Computed values

According to r2SCAN+rVV10, NiCoTe4 (P2/m) has an electrons per atom (filled shells, Te 5p) of 4.2 and a band centre from the Fermi level (filled shells, Te 5p) of -3.49 eV.
At the r2SCAN+rVV10 level, AgRhCl4 (C2/m) shows a mean Bader basin volume (Ag) of 20.1 Å³, a mean Bader basin volume (Rh) of 13.3 Å³ and a mean Bader basin volume (Cl) of 24.2 Å³.
At the r2SCAN level, NbRh6In5 (Cmmm) shows a volume of 16 Å³/atom.
According to r2SCAN, Sc5Ga2Al (I4/mcm) has an elastic constant (C11) of 142 GPa, an elastic constant (C12) of 37.0 GPa, an elastic constant (C13) of 55.6 GPa, an elastic constant (C33) of 89.8 GPa, an elastic constant (C44) of 60.6 GPa and an elastic constant (C66) of 54.9 GPa.
At the r2SCAN level, CaLaNi4Ge4 (P4/mmm) shows a states at the Fermi level per eV per atom of its element (Ca 3d) of 0.40, a states at the Fermi level per eV per atom of its element (La 5d) of 1.19, a states at the Fermi level per eV per atom of its element (La 4f) of 0.070, a states at the Fermi level per eV per atom of its element (Ni 3d) of 0.85, a states at the Fermi level per eV per atom of its element (Ge 4s) of 0.040 and a states at the Fermi level per eV per atom of its element (Ge 4p) of 0.42.
According to r2SCAN, Ba5LaIn6 (Immm) has a width of hyperbolic range of 0.00 eV and a mean interband ε2 from 800 to 2500 nm of 29.
According to r2SCAN, Mg2Zr (C2/m) has a plasma frequency of 3.29 eV, a rms Fermi velocity of 3.82 ×10⁵ m/s, a resistivity times mean free path of 18.7 ×10⁻¹⁶ Ω m², a lowest plasma frequency of 3.23 eV, a highest plasma frequency of 3.37 eV and a resistivity times mean free path along best axis of 17.7 ×10⁻¹⁶ Ω m².
According to r2SCAN+rVV10, La4GaNTe (Cmcm) has a theoretical band gap with spin-orbit coupling of 0.00 eV.
According to r2SCAN, Ni4Rh4Pt (I4/mmm) has a formation energy of 0.0 eV/atom.
At the r2SCAN level, La2Pd2SiP (P-6m2) shows a mean Bader charge (La) of 1.65 e, a mean Bader charge (Pd) of -0.84 e, a mean Bader charge (Si) of -0.56 e and a mean Bader charge (P) of -1.04 e.
At the r2SCAN level, CrB-type strontium monosilicide shows a plasma frequency of 2.27 eV, a rms Fermi velocity of 4.45 ×10⁵ m/s, a resistivity times mean free path of 45.2 ×10⁻¹⁶ Ω m², a lowest plasma frequency of 1.39 eV, a highest plasma frequency of 3.00 eV and a resistivity times mean free path along best axis of 27.9 ×10⁻¹⁶ Ω m².
At the r2SCAN+rVV10 shifted to the HSE06 gap level, Fr2HgCl4 (I4/mmm) shows a refractive index at long wavelengths of 1.81, an electronic permittivity of 3.28, a refractive index at 589 nm of 1.86, a birefringence at long wavelengths of 0.001, a birefringence at 589 nm of 0.010 and a Abbe number of 20.
At the r2SCAN level, Cs2U3PuO12 (R-3m) shows a magnetisation of 0.13 T.
At the r2SCAN level, PtGaAl4 (I4_1/amd) shows a formation energy of -0.6 eV/atom.
According to HSE06, HgIn4SnS8 (R3m) has a theoretical band gap of 0.0 eV.
At the r2SCAN level, Ca2Ag3AuGa4 (P-4m2) shows a volume of 20 Å³/atom.
At the r2SCAN+U level, nickel tungstate (NiWO4) (C2/m) shows an elastic constant (C44) of 46.1 GPa, an elastic constant (C55) of 52.7 GPa, an elastic constant (C66) of 79.7 GPa, an elastic constant (C15) of -2.5 GPa, an elastic constant (C25) of 4.8 GPa and an elastic constant (C35) of -23.1 GPa.
According to r2SCAN, LaMnGa3 (I-4m2) has a resistivity times mean free path along worst axis of 22.2 ×10⁻¹⁶ Ω m² and a spin polarisation of current of 20 %.
At the HSE06 level, BaPtF (R-3m) shows a theoretical band gap of 0.8 eV.
According to r2SCAN, MnCoIrSn (F-43m) has a formation energy of -0.3 eV/atom.
According to r2SCAN+rVV10, BaPdSe2 (Cmcm) has an energy above hull of 32 meV/atom, a cohesive energy of 4.37 eV/atom and a density of 5.94 g/cm³.
At the r2SCAN level, CaSc3Pt4 (P4/mmm) shows a states at Fermi level with spin-orbit coupling of 0.51 per eV per atom and a cohesive energy with spin-orbit coupling of 5.50 eV/atom.
According to r2SCAN+rVV10, Na2Y(CO3)2(OH) (C2/c) has an elastic constant (C46) of 3.1 GPa.
According to r2SCAN+rVV10, Rb3InTh2Te6 (C2/m) has a mean Bader charge (Rb) of 0.78 e, a mean Bader charge (In) of 0.52 e, a mean Bader charge (Th) of 2.03 e and a mean Bader charge (Te) of -1.16 e.